DFT results

Compound & Symmetry & Functional & Field gradient Vzz (Hf) [×10²¹ V/m²] & Field gradient's asymmetry (Hf) & Quadrupole coupling size (Hf) [MHz] & Highest NQR line (Hf) [MHz] & Field gradient Vzz (V) [×10²¹ V/m²] & Field gradient's asymmetry (V) \\
\hline
AlHfV & Cmcm & r2SCAN & -10.7 & 0.36 & 874 & 185 & -1.84 & 0.72 \\